First-principles data

Formula	Symmetry	Case	Theory	Remark	Conduction band minimum below the vacuum level [eV]
orthorhombic Ca2HfO4	Pbam	(100)-oriented surface, 5.7 Å slab	LDA	-	3.43
BaZnP	-	thin film exposing the (010) face, thickness ≈ 12 Å, indices referred to the ordered cell, Cu substituted for the outermost Zn	r2SCAN	-	2.03
Cs2HOCl	-	thin film exposing the (010) face, thickness ≈ 9 Å, indices referred to the ordered cell, K substituted for the outermost Cs	N12	-	1.41
tetragonal Ba4As2O	I4mm	(100)-oriented surface, 10.1 Å slab	N12-SX	-	1.19
monoclinic TiGa2F8	C2/m	(010)-oriented surface, 6.9 Å slab	LDA	-	4.55
trigonal MgZn3S3Se	P3m1	(11-20)-oriented surface, 7.8 Å slab	PBEsol	-	3.52
orthorhombic PbVO3Cl	Pnma	(001)-oriented surface, 3.6 Å slab	r²SCAN+rVV10	-	4.86
monoclinic PbCdSn2Te4	C2/m	(010)-oriented surface, 11.1 Å slab	HISS	-	4.08
rhombohedral RbCeSe2	R-3m	(11-20)-oriented surface, 4.3 Å slab	HSE06	-	1.88
monoclinic Sb2OSSe	C2/m	two-dimensional crystal, number of layers: 2	r²SCAN+D3(BJ)	-	3.58
monoclinic ZnBi2O4	C2/m	(010)-oriented surface, 5.1 Å slab	r²SCAN+rVV10	-	3.10
CsHg2GaSe4	-	thin film exposing the (001) face, thickness ≈ 9 Å, indices referred to the ordered cell, Cd substituted for the outermost Hg	r2SCAN	-	3.66
orthorhombic BaScAuTe3	Cmcm	(110)-oriented surface, 4.2 Å slab	PBEsol	doubtful: the cells may differ in a second way, such as a distortion that only some of them made, so their differences needn't come from the stated change	3.92
thenardite-type Cd2SiO4	-	(001)-oriented surface, 5.9 Å slab	HSE06	-	4.79
RhPCl2	-	two-dimensional crystal	AM05	doubtful	4.87
monoclinic CoSeBr	C2/m	two-dimensional crystal, 1L	HISS	-	4.25
hexagonal SrNiO3	P63mc	(10-10)-oriented surface, 9.3 Å slab	r2SCAN	-	2.80
stannite Ag2CdGeSe4	-	(100)-oriented surface, 5.9 Å slab	LDA	-	4.60
rhombohedral ZnS2C2O6F6	R-3	two-dimensional crystal, 1L	HSEsol	-	1.16
monoclinic Cd3Zn2S5	C2	(100)-oriented surface, 17.9 Å slab	EV93	-	4.20
rhombohedral GaAl2B2As5	R3m	(11-20)-oriented surface, 3.8 Å slab	r²SCAN+D4	-	4.24
cubic Fr2ScInCl6	Fm-3m	(110)-oriented surface, 15.4 Å slab	HSE06	-	2.44
tetragonal Rb2PoCl6	I4/m	(101)-oriented surface, 6.0 Å slab	HSEsol	-	3.09
CdGaAsS	R3m	(11-20) surface, 8.1 Å film	r2SCAN	-	3.79
orthorhombic HfSn2GeO8	Cmmm	(010)-oriented surface, 10.0 Å slab	vdW-DF3-opt2	-	5.98
SnInSbTe4	R3m	sheet, 1 layer	HSE06	doubtful	4.83
trigonal CaZn2Bi2	P-3m1	(10-11)-oriented surface, 3.5 Å slab	PBEsol	-	3.67
CdO	Pm-3n	(111) surface, 3.6 Å film	HSE06	-	3.77
rhombohedral GaAlP2	R-3m	(11-20)-oriented surface, 9.6 Å slab	LDA	-	4.51
monoclinic Tl5Cl3Br2	C2/m	(010)-oriented surface, 6.6 Å slab	HSE06	-	2.44
trigonal Li3YAs2	P-3m1	(10-10)-oriented surface, 10.9 Å slab	r²SCAN+SOC	-	3.50
tetragonal Al2CO	I-42d	(110)-oriented surface, 6.2 Å slab	LDA	-	4.17